Simulation summary

## O7 P2 Pt1 in P2_1/c, monoclinic
DFT-r2SCAN results
electron polaron mass: 1.4 m_e
hole-polaron mass m_pol: 3.5 m_e

## As1 La3 O3 in C2/m, monoclinic
DFT-r2SCAN results
electron polaron mass: 2.0 m_e

## Ti3W2O12 in Pbcn
DFT-r2SCAN results
electron polaron mass: 2.5 m_e

## Nb1 O6 Sc1 Sr2 in C2/m, monoclinic
DFT-r2SCAN results
electron polaron mass: 1.7 m_e

## TaAsO4 in P-1
DFT-r2SCAN results
electron polaron mass: 3.6 m_e
hole-polaron mass m_pol: 6.6 m_e

## C6H12Cl2GeSe2 in Cmc21
r2SCAN+rVV10 and r2SCAN results
electron polaron mass: 3.7 m_e

## Mo1 Nb12 O33 in P1, triclinic
DFT-r2SCAN results
electron polaron mass: 1.8 m_e

## monoclinic AlNbO4
DFT-r2SCAN results
electron polaron mass: 4.5 m_e

## Ag1 Ba1 Bi1 Se3 in P2_1/m, monoclinic
r2SCAN+rVV10 and r2SCAN results
electron polaron mass: 0.47 m_e

## Sr4Cu2O7 in P21/c
DFT-r2SCAN results
electron polaron mass: 5.1 m_e

## Ca3 Hf4 O12 Sr1 in Pm, monoclinic
DFT-r2SCAN results
electron polaron mass: 1.7 m_e

## Ni1 O7 P2 in P2_1, monoclinic
r2SCAN+U results
electron polaron mass: 1.3 m_e

## Bi2 O3 in P2_1/c, monoclinic
DFT-r2SCAN results
electron polaron mass: 2.2 m_e
hole-polaron mass m_pol: 5.2 m_e

## O6 Sn1 Sr1 W1 in P-31c, trigonal
DFT-r2SCAN results
electron polaron mass: 2.2 m_e

## SrSnS2 in P21/c
r2SCAN+rVV10 and r2SCAN results
electron polaron mass: 0.54 m_e

## Mg2Ni3O8 in C2/m
r2SCAN+U results
electron polaron mass: 2.2 m_e
hole-polaron mass m_pol: 13 m_e

## N2 O3 Zr3 in Cmc2_1, orthorhombic
DFT-r2SCAN results
electron polaron mass: 2.9 m_e
hole-polaron mass m_pol: 5.4 m_e

## Bi2 Pd4 Sb2 Zr3 in I-42m, tetragonal
DFT-r2SCAN results
electron polaron mass: 0.63 m_e

## Ca1 N6 Ti4 in Cmcm, orthorhombic
DFT-r2SCAN results
electron polaron mass: 1.4 m_e

## B1 La3 O9 Te1 in P6_3, hexagonal
DFT-r2SCAN results
electron polaron mass: 3.0 m_e

## orthorhombic La2Ti2O7 in Cmc2_1, orthorhombic
DFT-r2SCAN results
electron polaron mass: 6.0 m_e

## Ba3 Hf2 O7 in I4/mmm, tetragonal
DFT-r2SCAN results
electron polaron mass: 1.6 m_e

## AuAl5Te8 in P-42m
r2SCAN+rVV10 and r2SCAN results
electron polaron mass: 0.44 m_e
hole-polaron mass m_pol: 0.84 m_e

## V2O5 in Pnma
r2SCAN+rVV10 and r2SCAN results
electron polaron mass: 13 m_e
hole-polaron mass m_pol: 13 m_e

## Ge1 Na1 Nb1 O5 in P2_1/c, monoclinic
DFT-r2SCAN results
electron polaron mass: 3.3 m_e

## O9 Sc1 V3 in C2/c, monoclinic
DFT-r2SCAN results
electron polaron mass: 4.5 m_e

## Ag1 Se1 Te1 Y1 in P2_1, monoclinic
r2SCAN+rVV10 and r2SCAN results
electron polaron mass: 0.66 m_e

## ScGaMoO6 in P42nm
DFT-r2SCAN results
electron polaron mass: 3.0 m_e

## BaGa2GeS6 in P1
DFT-r2SCAN results
electron polaron mass: 3.2 m_e

## CuC3NH4I in P-1, triclinic
r2SCAN+rVV10 and r2SCAN results
electron polaron mass: 7.8 m_e

## In4As3P in Pmm2
r2SCAN+rVV10 and r2SCAN results
electron polaron mass: 0.029 m_e
hole-polaron mass m_pol: 0.37 m_e

## HfTi2Pd4Sb4 in I-42m
DFT-r2SCAN results
electron polaron mass: 1.8 m_e